First-principles data

ZrO2 (Pca21)
functional: GGA-PBE
relative energy (fluorite-type polymorph taken as zero): -46.74 meV atom⁻¹

m-HfO₂
functional: r²SCAN
remark: doubtful: it includes the strain energy of another functional's geometry
relative energy (fluorite-type polymorph taken as zero): -83.15 meV atom⁻¹